1. 4-cation-layer brookite TiO2(111) slab in vacuum, indexed with a = 9.2 Å, b = 5.4 Å, c = 5.1 Å, coverage of 4 HF per 74 Å² on each surface: r2SCAN+rVV10 (remark: not checked against measurements; these methods wrongly put other TiO2 phases below rutile) energy above the bulk rutile polymorph (P42/mnm) plus free HF at 0 K -91.4 meV per cation, E_rel of the parent bulk (ref. bulk rutile, P42/mnm) -15.8 meV per cation